Computed values

[PBEsol] BaSbO2Cl [#63], (100) surface plane, 8.7 Å film: ionisation energy = 5.78 eV